Computed values

Task: estimate the HSE06 on r²SCAN geometries result for an O atom (neighbours Ga at 1.79 Å (which has 3 O), Zn at 1.93 Å (4 O), Zn at 2.08 Å (3 O); 2.2 Å from the defect) at an O vacancy holding one H (charge 0; as H on metal; the missing O was bonded to 2 Ga and 2 Zn; nearest metals Zn at 1.7 Å, Zn at 2.0 Å, Ga at 2.2 Å, Ga at 2.4 Å and Zn at 3.4 Å) in amorphous InGaZnO4 (remark: a learned potential made the glass; this form is never the stable one in HSE06).
Answer: atomic s spin population ρs in the PAW sphere 0.004 electrons and spin-up minus spin-down p occupancy of the atom's PAW sphere 0.073 electrons